DFT results

RbLiTa2O6 in R32; PET-MAD-S 1.6 (machine-learned potential); volume 12.5 Å³ per atom
NbWSe4, two-dimensional structure; DFT-LDA; density of states within about 0.2 eV of the Fermi level 0.580 states/eV per atom
Mg2PI in P3m1; DFT (PBE); volume 25.6 Å³ per atom
IrAl5 in R-3c, on the lattice of CoAl5; BLYP; density of states within about 0.4 eV of the Fermi level 0.424 states/eV per atom
Al4P2AsSb in Cm, No. 8, using the Ga4P2AsSb cell parameters; PET-MAD-S 1.6 (machine-learned potential); bulk modulus 70 GPa
CdZnAsCl in R3m, No. 160, under 1 GPa pressure; DFT (PBEsol); lattice constant a 4.106 Å; lattice constant c 20.21 Å; density 4.863 g/cm³; mean distance to the nearest neighbour 2.485 Å; shortest distance from As to its first shell of neighbours 2.374 Å; longest distance from As to its first shell of neighbours 2.516 Å
ε-CoSi; RPBE; volume 11.1 Å³ per atom
MgZnO2 in P-6m2, -0.75% biaxial strain in the (10-10) plane; DFT (PBEsol); hole mass (harmonic mean over directions) 1.006 m_e; energy relative to the unstrained cell 0.725 meV/atom; mean in-plane stress, positive in tension -1.278 GPa